* Zn₂SnO₄ (P₄₁₂₂) with a 6.25% Mo fraction on the Sn sublattice (7.7×10²⁰ cm⁻³), non-SOC calculation, ordered array of neutral impurities, host at its undoped r2SCAN lattice constants: LAK on r2SCAN geometries (remark: not checked against measurements) magnetic moment per dopant 2 μB, magnetic moment on Mo 1.71 μB, magnetic moment on Mo's neighbors 0.09 μB